DFT results

* AgCuCl2 [R-3m], at 12 GPa: PBEsol calculated smallest direct gap 0.488 eV
* MgTa₂O₆ [P4₂/mnm, No. 136], at 4 GPa: revPBE mean electron effective mass 1.76 electron masses
* Hf2TiC2O [I4/mmm]: SevenNet-0 (machine-learned potential) volume 11.6 Å³ per atom
* Fe₄Hf₃Si₆ [I4/mmm, No. 139]: PBE net magnetic moment 0.00 μB per atom
* PbZnS₂ [P3m1, No. 156]: revPBE (remark: doubtful: the cell is unstable against strain in DFT) elastic constant C11 60.35 GPa, elastic constant C12 24.39 GPa, elastic constant C13 20.87 GPa, elastic constant C33 42.39 GPa, elastic constant C44 -10.01 GPa
* SnCuO2 [Cm]: LDA density of states within about 0.2 eV of the Fermi level 0.313 states/eV per atom
* Ga₂BP₃ [Imm2, No. 44]: HSE06@PBE calculated smallest direct gap 1.907 eV
* Hf₃S₄Se₂, freestanding sheet, +1% uniaxial strain in its plane, at right angles to a shortest lattice vector, other dimensions held: PBE (remark: doubtful) mean electron effective mass 0.42 electron masses